First-principles data

encounter complex in the gas-phase protolytic reaction of Sn(NH2)Cl with NH3 yielding Sn(NH2)2 and HCl, 2S+1 = 1
functional: ωB97M-V//ωB97X-D3(BJ)
remark: not checked against measurements
enthalpy at 298 K relative to the separated reactants: -62.3 kJ/mol

Hf [P6_3/mmc], vacancy-assisted Rh migration, substituting for Hf, as a complex with a vacant Hf site
functional: PBEsol on r²SCAN geometries
remark: the same calculation in r2SCAN missed its lab check on differences between solutes
activation energy of diffusion with equilibrium vacancies: 3.02 eV
activation energy of diffusion at a fixed vacancy concentration: 0.66 eV